Computed values

Within PBEsol, Re diffusion along the coincidence interface of Mo(110) with Ti-terminated TiN(111) (matched at 14:13 surface cells, rotated by 0.8°, TiN strained by 0.2% and -2.7%) (remark: the same calculation in r2SCAN missed its lab check; an idealized interface) is found to have a solute segregation energy from the preferred site in bulk molybdenum (negative for binding) of -0.30 eV.

one Ni atom adsorbed on the Ir(111) slab with an applied equibiaxial tensile strain of 1.5% was studied in r2SCAN+rVV10 (remark: not checked against measurements; functionals disagree on its spin), where its surface migration energy by the hopping mechanism, easiest direction equals 0.297 eV.

The reaction N-H* + Pt(MeCp)Me3 → N-Pt(MeCp)Me2* + CH4 (first ligand exchange) on β-Si3N4(0001) terminated with 6.0 NH2 and 6.0 NH groups per nm² (simulation box cross-sectional area: 1.50 nm2) was studied in HSE06-D3(BJ)//r2SCAN+rVV10 with a ωB97M-V cluster correction (remark: not checked against measurements), where its E_ads before reaction (negative = bound) equals -0.69 eV, its reaction energy from separated reactants to separated products equals 0.33 eV, its energy change on going from infinitely separated reactants to surface-bound products, before any desorb equals 0.40 eV and its volatile by-product desorption energy equals -0.07 eV.

an O vacancy with added H near the interface of monoclinic HfO2(001) on amorphous SiO2 (2.0 Å into the amorphous SiO2 from interface 1) was studied in HSE06 (remark: one site in one model; the passivant doesn't stay bonded at the defect), where its net spin polarization N↑ − N↓ in charge state +2 equals 1 Bohr magnetons, its shortest bond distance from the H atom, to a neighbouring O, charge state +2 equals 0.967 Å, its q_IAO(H), charge state +2 equals 0.46 e and its largest atomic Hirshfeld spin population, on Si, charge state +2 equals 0.65 Bohr magnetons.

Randomly distributed Ti_Al substitutional defects in Al3Ti in I4/mmm (D022 (TiAl3-type), site fraction 3.1 per 100, equivalent to 4% of Al sites, ferromagnetic initial spin configuration) was studied in r2SCAN on PBEsol geometries (remark: this functional tends to overestimate metals' moments; relaxed without spin), where its density of states at the Fermi level equals 0.44 states/(eV atom).

Ga_Ti at the 90° head-to-tail (101) DW in tetragonal PbTiO3 (charge state -1, defect at fractional coordinates (0.5, 0.5, 0.5) of the nonpolar parent cell, one defect per 89 Å² of domain wall) was studied in r2SCAN+rVV10 (remark: not checked against measurements; the periodic cell distorts the wall's potential step; uncorrected for its images' field, which can attract the wall; a lower bound), where its Ea for domain-wall motion past the defect (overall, easy direction) equals 0.123 eV and its overall migration barrier of the domain wall past the defect in the harder direction equals 0.124 eV.

Within r2SCAN ΔSCF, an O atom (neighbours Ga at 1.84 Å (which has 4 O), Ga at 1.90 Å (4 O), Ga at 1.93 Å (4 O); 3.87 Å from the defect) at an O vacancy (charge +2; the missing O was bonded to 2 In and 1 Ga; nearest metals Ga at 2.2 Å, In at 2.5 Å, Ga at 2.5 Å, In at 2.9 Å and In at 3.5 Å) in a-InGaO (In:Ga = 1:2) (remark: not checked against measurements; a learned potential made the glass; without the cell's charged background, about 0.2 eV higher per unit of positive charge) is found to have an O 1s core-level shift (CLS) from the mean O binding energy in the pristine film of 0.66 eV.

Within rev-vdW-DF2//r2SCAN+rVV10, the reaction O-H* + O-Ta(NMe2)4* → (O)2Ta(NMe2)3* + HNMe2 (later ligand exchange; following O-H* + Ta(NMe2)5 → O-Ta(NMe2)4* + HNMe2; the grafted Ta is bonded to one O of the surface) on hydroxylated hexagonal La2O3(0001) (10.0 OH nm⁻²) (slab model with a 1.20 nm² lateral cell) (remark: r2SCAN+rVV10 missed its lab check on barriers) is found to have an energy barrier of 0.30 eV and a ΔE‡_rev, largest rise from a minimum to a saddle of 0.24 eV.